DFT results

Fe$_{8}$SbAs$_{2}$P in Imm2
functional: DFT-r2SCAN
total magnetic moment per atom: 1.8 Bohr magnetons per atom

Pb$_{2}$AlTaO$_{6}$ in Fm$\bar{3}$m, P = 4.5 GPa
functional: DFT-HSE06
remark: without LO-TO splitting
top zone-centre optical mode: 874 1/cm

Li$_{2}$ThGeS$_{4}$ in P2/m
functional: DFT-PBEsol
average ε$_{∞}$: 8.105
zero-frequency electronic refractive index (directional average): 2.847

MgZn$_{4}$SSe$_{4}$ in I$\bar{4}$m2, -1% uniaxial deformation along [001]
functional: optB88-vdW
calculated E$_{g}$ (direct): 1.466 eV

Ba4SiGe3O12 in P1
functional: DFT-r2SCAN
polycrystalline longitudinal sound velocity: 4.384 km/s
isotropic aggregate V$_{S}$: 2.370 km/s
Debye temperature from elastic constants: 307.3 K

YSc$_{3}$In$_{2}$N$_{6}$ in P3m1
functional: DFT-r2SCAN
calculated E$_{g}$ (direct): 1.367 eV

BaLuPd2Ga2 in P-3m1
functional: DFT-r2SCAN
electron-phonon resistivity at 300 K: 39 μΩ cm

Ca2PdH4 in I4/mmm
functional: DFT-PBEsol
lowest optical-branch frequency at the BZ center (negative for an imaginary mode): 125.2 1/cm

PtAu$_{5}$ in Cmmm
functional: DFT-PBEsol
remark: without LO-TO splitting
top zone-centre optical mode: 159 1/cm

Cr$_{2}$Co in Fd$\bar{3}$m, -1% isotropic strain within the (111) plane
functional: mBEEF
E(ε) − E(0): 3.000 meV per atom
mean in-plane stress σ$_{∥}$ (positive = tensile): -4.315 GPa

Au$_{4}$SnSiBi$_{4}$ in Pm, +1.5% isotropic strain within the (001) plane
functional: DFT-r2SCAN
remark: without LO-TO splitting
top zone-centre optical mode: 304 1/cm

CdRh2In in Fm-3m
functional: DFT (LDA)
volume: 16 Å^3/atom

YZrCu$_{2}$Ga$_{2}$ in P$\bar{6}$m2
functional: PET-MAD-S 1.6 (machine-learned potential)
remark: without LO-TO splitting
top zone-centre optical mode: 227 1/cm

CsLaSeTe in R3m
functional: DFT-r2SCAN
average electron effective mass: 0.57 mₑ

TeAsBr in P3m1
functional: HSE06+D3
calculated E$_{g}$ (direct): 1.595 eV

Y$_{3}$LiNiCuAl$_{3}$ in P$\bar{6}$
functional: DFT-HSE06
remark: doubtful: it includes the strain energy of another functional's geometry
ΔE$_{f}$: -0.5 eV atom⁻¹

tetragonal scheelite BiVO$_{4}$
functional: DFT-HSE06
calculated E$_{g}$ (direct): 3.261 eV

Y$_{2}$AuIn in P4/mmm
functional: AM05
volume: 24 Å^3/atom

CaAgBi in F-43m
functional: DFT-PBEsol
volume: 27 Å^3/atom

BaHOBr in P3m1
functional: DFT-PBEsol
highest Γ-point phonon frequency of the simulation cell: 3589 1/cm

InGa$_{6}$As$_{5}$Sb$_{2}$ in Imm2, -2% isotropic strain within the (001) plane
functional: PET-OMAD-S (machine-learned potential)
E(ε) − E(0): 5.431 meV per atom
mean in-plane stress σ$_{∥}$ (positive = tensile): -1.785 GPa

MgPdCuSi in F$\bar{4}$3m
functional: MACE-MPA-0 (machine-learned potential)
polycrystalline longitudinal sound velocity: 4.350 km/s
isotropic aggregate V$_{S}$: 1.101 km/s
Debye temperature from elastic constants: 154.1 K

Ba$_{2}$TlAlO$_{5}$ in Imma
functional: DFT (LDA)
remark: doubtful: it includes the strain energy of another functional's geometry
ΔE$_{f}$: -2.6 eV atom⁻¹

TiRhSi in P63/mmc
functional: DFT-PBEsol
calculated band gap E$_{g}$: 0.0 eV